compound & space group & system & theory & result \\
\hline
hexagonal Al$_{3}$Hf$_{3}$Pd$_{2}$ & No. 189 & - & PBEsol+DMFT & theoretical bandgap energy 0.00 eV \\
Mn5Ga & Cmmm & +1% biaxial strain in the (001) plane & DFT (PBEsol) & longest Ga–neighbour distance in the first coordination sphere 2.978 Å; ε$_{⊥}$ (normal to the (001) plane) -0.831 % \\
trigonal C$_{6}$Si$_{3}$Ta$_{2}$Ti & No. 156 & +3% isotropic strain within the (11$\bar{2}$0) plane & PET-OMat-S (machine-learned potential) & cell volume per atom 12.7 A^3/atom \\
monoclinic PPd$_{3}$Pt & No. 12 & +2% isotropic strain within the (001) plane & PET-MAD-S 1.6 (machine-learned potential) & strain energy 10.22 meV/atom; average in-plane normal stress (+ tensile, − compressive) 5.202 GPa \\
rhombohedral AlTaW$_{6}$ & No. 166 & - & PET-OMat-S (machine-learned potential) & elastic modulus C$_{44}$ 75.69 GPa; Hill-averaged Poisson ratio 0.341; polycrystalline longitudinal elastic wave velocity v$_{l}$ 4.724 km s⁻¹; aggregate shear-wave velocity V$_{S}$ 2.321 km s⁻¹; Debye temperature (elastic) 306.5 K \\
cubic InNb$_{3}$ & No. 223 & +0.75% uniaxial strain parallel to [110] & r2SCAN meta-GGA & theoretical density 8.757 g cm⁻³; mean nearest-neighbour (NN) spacing 2.725 Å; shortest bond length from In to its first coordination sphere 2.952 Å; longest In–neighbour distance in the first coordination sphere 2.977 Å; average Poisson strain -0.453 % \\
orthorhombic AlTeZr$_{3}$ & No. 63 & - & PET-OMAD-S (machine-learned potential) & compression modulus 82 GPa \\
orthorhombic PtZn & No. 59 & at the lattice parameters of PtAg & r2SCAN meta-GGA & theoretical bandgap energy 0.00 eV \\
tetragonal CuIn$_{6}$NiPd$_{8}$ & No. 139 & - & SevenNet-l3i5 (machine-learned potential) & enthalpy of formation -0.41 eV per atom \\
orthorhombic Fe$_{3}$MnNi$_{3}$Pt & No. 44 & +1% isotropic strain within the (001) plane & PET-OMat-S (machine-learned potential) & strain energy 0.942 meV/atom; average in-plane normal stress (+ tensile, − compressive) 1.209 GPa \\
carbon dioxide-III & - & under 4 GPa & TASK & hole effective mass m$_{h}$* harmonically averaged over directions 2.479 m_e \\
tetragonal Ag$_{3}$Co$_{3}$CuRh & No. 115 & -2.25% isotropic strain within the (110) plane & SevenNet-l3i5 (machine-learned potential) & strain energy 9.478 meV/atom; average in-plane normal stress (+ tensile, − compressive) -4.689 GPa \\
monoclinic C$_{6}$H$_{6}$N$_{2}$OSe$_{2}$ & No. 4 & at the lattice parameters of C$_{6}$H$_{6}$N$_{2}$OS$_{2}$ & rVV10 & hole effective mass m$_{h}$* harmonically averaged over directions 1.799 m_e \\
rhombohedral F$_{6}$FeLi & No. 148 & - & HSE06 hybrid DFT & theoretical bandgap energy 3.68 eV \\
monoclinic Ga$_{4}$InP$_{5}$ & No. 8 & - & r2SCAN meta-GGA & enthalpy of formation -0.48 eV per atom \\
orthorhombic Al$_{2}$Cu$_{2}$PtRu & No. 42 & - & DFT (PBEsol) & cell volume per atom 13.8 A^3/atom \\